r2SCAN predicts that orthorhombic GaPtLaSi (Cmcm, #63) has an average partial charge on lanthanum by Bader partitioning of 1.57 e, an average partial charge on platinum by Bader partitioning of -1.86 e, an average partial charge on gallium by Bader partitioning of -0.51 e and an average partial charge on silicon by Bader partitioning of 0.81 e.